Computed values

Calculations on Nb2TiCN2 (P-3m1) with DFT-PBE yield a density of states within about 0.2 eV of the Fermi level of 0.421 states/eV per atom.
Calculations on AlGaNAs (P3m1) (+2% (0001) biaxial strain) with DFT-PBE yield a density of states within about 0.2 eV of the Fermi level of 0.134 states/eV per atom, an energy relative to the unstrained cell of 6.891 meV/atom and a mean in-plane stress, positive in tension of 3.108 GPa.
With DFT-PBEsol, we obtain for ZrTi5 (P-6m2) (at 10 GPa) a density of states within about 0.2 eV of the Fermi level of 0.947 states/eV per atom.
Calculations on WTaCN (R3m) with DFT-PBE yield a density of states within about 0.2 eV of the Fermi level of 0.320 states/eV per atom and a mean Fermi velocity of 6.748 10⁵ m/s.
Calculations on Ta2Si3C5 (P3m1) with DFT-PBE yield a density of states within about 0.2 eV of the Fermi level of 0.284 states/eV per atom.
With DFT-PBEsol, we obtain for the Th-Ga compound ThGa2 (P6/mmm) (+1.5% (0001) biaxial strain) a density of states within about 0.2 eV of the Fermi level of 0.222 states/eV per atom, an energy relative to the unstrained cell of 5.238 meV/atom and a mean in-plane stress, positive in tension of 2.614 GPa.
Calculations on the Ag-Cu-Au compound AgCuAu (I4mm) (with the lattice vectors of AgCuIn) with PW91 yield a density of states within about 0.2 eV of the Fermi level of 0.297 states/eV per atom and a mean Fermi velocity of 10.78 10⁵ m/s.
Calculations on ReSTe (P-6m2) (at 6 GPa) with DFT (LDA) yield a density of states within about 0.2 eV of the Fermi level of 0.805 states/eV per atom.
With DFT-PBE, we obtain for CdInTeSe (P4/mmm) (+4.5% uniaxial strain along [110], other dimensions held) a density of states within about 0.2 eV of the Fermi level of 0.239 states/eV per atom and a mean Fermi velocity of 10.71 10⁵ m/s.
Calculations on InAl2As2Bi (P3m1) (with the lattice vectors of InAl2As2Sb) with DFT-PBEsol yield a density of states within about 0.2 eV of the Fermi level of 0.184 states/eV per atom, a shear modulus (Hill average) of 18.58 GPa, a Young's modulus (Hill average) of 50.26 GPa, an elastic constant C11 of 82.64 GPa, an elastic constant C12 of 43.08 GPa and an elastic constant C13 of 39.42 GPa.
With DFT-PBEsol, we obtain for the Co-Ir-Ni compound Co6IrNi (P-6m2) a density of states within about 0.2 eV of the Fermi level of 0.985 states/eV per atom, a spin polarisation near the Fermi level of -17.33 % and a largest spin moment on one atom of 1.577 μB.
With DFT (LDA), we obtain for AlInNSb (P3m1) (under uniaxial strain of -2% in the [0001] direction) a density of states within about 0.2 eV of the Fermi level of 0.207 states/eV per atom and a uniaxial stress, positive in tension of -2.587 GPa.
With vdW-DF, we obtain for titanium vanadium carbide (TiVC2) (R-3m) (-1% (11-20) biaxial strain) a density of states within about 0.2 eV of the Fermi level of 0.415 states/eV per atom and a mean Fermi velocity of 4.076 10⁵ m/s.
With LAK, we obtain for PdCd3 (Pm-3m) (remark: doubtful) a density of states within about 0.2 eV of the Fermi level of 0.313 states/eV per atom.
Calculations on calcium copper aluminum antimonide (CaCuAlSb2) (P3m1) (+1.5% (0001) biaxial strain) with DFT-PBEsol yield a density of states within about 0.2 eV of the Fermi level of 0.102 states/eV per atom, an energy relative to the unstrained cell of 4.105 meV/atom and a mean in-plane stress, positive in tension of 1.790 GPa.
Calculations on ZrSi3C2Ge2 (Cmm2) (at 5 GPa) with DFT (r2SCAN) yield a density of states within about 0.2 eV of the Fermi level of 0.208 states/eV per atom.
Calculations on the Ru-Ni-Al compound RuNiAl3 (I4mm) with DFT-PBEsol yield a density of states within about 0.2 eV of the Fermi level of 0.322 states/eV per atom.
With LDA (VWN), we obtain for TeSe (P4/mmm) (-2.25% uniaxial strain along [110], other dimensions held) a density of states within about 0.2 eV of the Fermi level of 0.521 states/eV per atom and a mean Fermi velocity of 14.37 10⁵ m/s.
With AM05, we obtain for nickeline (NiAs) (at 2.5 gigapascals) a density of states within about 0.2 eV of the Fermi level of 0.542 states/eV per atom and a mean Fermi velocity of 5.550 10⁵ m/s.
Calculations on the Y-Os-Pb compound YOs3Pb2 (P6/mmm) (at 3 gigapascals) with DFT-PBEsol yield a density of states within about 0.2 eV of the Fermi level of 1.380 states/eV per atom.
With optB86b-vdW, we obtain for ruthenium cobalt platinum silicide (RuCoPtSi6) (P3m1) a density of states within about 0.2 eV of the Fermi level of 0.362 states/eV per atom.
With LAK, we obtain for the Ta-Be compound Ta2Be (I4/mcm) a density of states within about 0.2 eV of the Fermi level of 0.530 states/eV per atom.
Calculations on titanium molybdenum germanide (TiMoGe2) (P-6m2) (+2.4% (0001) biaxial strain) with optB88-vdW yield a density of states within about 0.2 eV of the Fermi level of 0.768 states/eV per atom, a mean Fermi velocity of 3.209 10⁵ m/s, an energy relative to the unstrained cell of 5.839 meV/atom and a mean in-plane stress, positive in tension of 2.213 GPa.
Calculations on tungsten molybdenum nitride (W2MoN3) (P-6m2) (biaxially strained by +2% in the (0001) plane, cell otherwise fixed) with DFT-PBE yield a density of states within about 0.2 eV of the Fermi level of 0.563 states/eV per atom, an energy relative to the unstrained cell of 19.52 meV/atom and a mean in-plane stress, positive in tension of 14.25 GPa.